Simulation summary

| compound | case | method | remark | result |
|---|---|---|---|---|
| amorphous SiO<sub>2</sub> with a methylated surface, used as a model of SiOCH, having 2.8 Si-CH<sub>3</sub> and 1.4 OH per square nanometer | reaction HCOOH → CH2O2(CH3)* (in which the surface's Si-C bond parts, with what it took from the surface in brackets), 1.45 nm² cell | optB88-vdW//r2SCAN+rVV10 | r2SCAN+rVV10 missed its lab check on barriers; one patch of a glass that a learned potential made; the slab may have a lower form | surface reaction barrier starting from the adsorbed state 3.23 eV; E<sub>TS</sub> − E(separated reactants) 2.38 eV |
| H-terminated Si(111) (one H per surface Si atom) | etch step (*Si)SiHF2 + H2O(g) → *SiH + SiHF2(OH)(g) (H2O breaking the last Si-Si back bond), 1.15 nm² cell | RPBE//r2SCAN+rVV10 | r2SCAN+rVV10 missed its lab check on barriers | E<sub>act</sub> (adsorbed reactants → TS) 1.35 eV; relative TS energy (separated reactants = 0) 1.38 eV; energy barrier for the back reaction from the adsorbed product complex 2.34 eV; maximum energy increase from any state to any later state along the reaction path, counting desorption 1.38 eV |
| Ru(0001) + 1.0 Cl nm⁻² (terrace) | etch step *RuOCl + *Cl → RuOCl2(g) (the Ru is an adatom, and takes Cl from the terrace), 1.01 nm² cell | r2SCAN+rVV10 | not checked against measurements; a higher saddle may lie on the way | activation barrier 1.47 eV; energy barrier of the back reaction from the adsorbed products 0.55 eV |
| H/Si<sub>0.5</sub>Ge<sub>0.5</sub>(100)-(2×1) (two H per dimer, one on each atom) | reaction Si-H* + PCl3 → Si-Cl* + PHCl2, 1.22 nm² cell | rev-vdW-DF2//r2SCAN+rVV10 | r2SCAN+rVV10 missed its lab check on barriers; one random arrangement of the alloy; the saddle covers only part of the step | surface reaction barrier starting from the adsorbed state 1.17 eV; E<sub>TS</sub> − E(separated reactants) 0.84 eV |
| a-HfO<sub>2</sub> slab with 6.7 surface OH per nm² | reaction O-H* + Mo(C6H6)2 → O-Mo(C6H6)(C6H6·H)*, 1.19 nm² cell | HSE06-D3(BJ)//r2SCAN+rVV10 | r2SCAN+rVV10 missed its lab check on barriers; a lower path may exist; one patch of a glass that a learned potential made | surface reaction barrier starting from the adsorbed state 1.95 eV |
| β-Si<sub>3</sub>N<sub>4</sub>(0001) bearing 6.0 NH<sub>2</sub> groups and 6.0 NH groups per nm² | reaction N-SiH2Cl* + H → N-SiHCl* + H2 (hydrogen abstraction by a radical; following N-H* + SiH2Cl2 → N-SiH2Cl* + HCl; the grafted Si is bonded to one NH of the surface), 1.50 nm² cell | ωB97M-V//r2SCAN+rVV10 with a CCSD(T) cluster correction | not checked against measurements | barrier height referenced to the adsorbed state 0.13 eV; saddle-point energy relative to the separated reactants 0.14 eV; reverse barrier height with respect to the products in their adsorbed state 0.70 eV; energetic span δE, max(E<sub>j</sub> − E<sub>i</sub>) with state j after state i, desorption included 0.14 eV |
| a-Al<sub>2</sub>O<sub>3</sub> slab with 7.2 surface OH per nm² | reaction ZnEt2 → ZnEt* + Et* (ZnEt2 = diethylzinc), 1.11 nm² cell | r2SCAN+rVV10 | this method missed its lab check on barriers; a higher saddle may lie on the way; a lower path may exist; one patch of a glass that a learned potential made; other bonds change too; the slab has a lower form | surface reaction barrier starting from the adsorbed state 1.21 eV; E<sub>TS</sub> − E(separated reactants) 0.09 eV |
| unpassivated clean AlN(11-20) surface | reaction SiH4(g) → SiH3* + H* (dissociative adsorption; SiH3 goes to the N atom and H to the Al atom) at two bonded surface atoms (bare Al and bare N), 1.07 nm² cell | ωB97M-V//r2SCAN+rVV10 | r2SCAN+rVV10 missed its lab check on barriers | barrier height referenced to the adsorbed state 0.07 eV; saddle-point energy relative to the separated reactants -0.70 eV; E<sub>a</sub>,rev 1.07 eV |
| pristine Co(0001) | reaction Hf(NO3)4 → HfN4O12* (with its ring open), 0.84 nm² cell | RPBE//r2SCAN+rVV10 | r2SCAN+rVV10 missed its lab check on barriers; a lower path may exist; a lower, reacted state exists | surface reaction barrier starting from the adsorbed state 0.04 eV |
| bare TiN(100) | reaction Et2S → C2H5S* + C2H5* (Et2S = diethyl sulfide), 1.16 nm² cell | r2SCAN+rVV10 | this method missed its lab check on barriers | surface reaction barrier starting from the adsorbed state 1.08 eV; E<sub>TS</sub> − E(separated reactants) 0.01 eV |
| otherwise adsorbate-free Si(001) 2×1 surface with one C atom in the subsurface directly under the adsorption site | reaction SiH3* → SiH2* + H* (decomposition of an adsorbed fragment; the group's H moves to a surface Si atom that is three or more bonds from its site, and its Si atom bonds to a surface Si atom that is two bonds from its site) at the two atoms of one dimer (Si-SiH3 and Si-H), 2.36 nm² cell | RPBE//r2SCAN+rVV10 | r2SCAN+rVV10 missed its lab check on barriers; a state with two lone dangling bonds may have a lower, spin-polarized form; the path was followed in a higher electronic state | activation barrier 1.11 eV; E<sub>a</sub>,rev 1.95 eV |